DFT results

r²SCAN gives Tb2PtSn (P2_1/m) (remark: 4f moments left out) a net spin moment of 0.00 Bohr magnetons per atom. RPBE predicts that the (0001) surface plane of Zn6Al10B (R3m) (remark: on the ZnAl3 side of (0001), next to Al and Zn) has a RPBE energy barrier for dissociative chemisorption of N2(g) of 1.88 eV and a RPBE dissociative adsorption energy of N2 (adjacent fragments) of -2.21 eV. r²SCAN gives ScHf2ZrC2N2 (Pmma) a calculated energy band gap of 0.00 eV. r²SCAN+rVV10 predicts that LiAcMo6Se6S2 (P-1) has a ΔHf of -1.00 eV atom⁻¹. r²SCAN+rVV10 gives the (001) surface of SrAg2GeS4 (I-42m) a surface energy σ of 0.52 J m⁻². r²SCAN predicts that CaAgN (I4/mmm) has a density ρ of 4.88 g/cm³, an energy relative to competing phases of 102 meV atom⁻¹ and a cohesive energy of the solid of 3.72 eV atom⁻¹. HSE gives ordered Sr0.5Ca0.5Mg2N2 (C2/m) a calculated energy band gap of 3.06 eV. r²SCAN gives HfTi2O6 (I4_1/amd) a volume of 12.3 Å³ per atom. r²SCAN predicts that SrSc34O5N30 (I4/m) has a net spin moment of 0.00 Bohr magnetons per atom. r²SCAN+rVV10 gives K2Pb2Te3 (C2/c) a volume of 38.7 Å³ per atom. r²SCAN+rVV10 gives Cs2Ca6Au2SnSb3 (P4mm) a ΔHf of -0.93 eV atom⁻¹. learned potential, on a structure that it relaxed and DFT didn't predicts that the (010) surface plane of Y2Se3 (Fddd) has a MLIP adsorption energy of O (MLIP-relaxed structure, no DFT relaxation) of 0.91 eV, a MLIP adsorption energy of S (MLIP-relaxed structure, no DFT relaxation) of -0.19 eV and an oxygen adsorption energy minus sulfur adsorption energy from a machine-learning force field (MLFF), on an MLFF-optimised structure not optimised by DFT of 1.11 eV.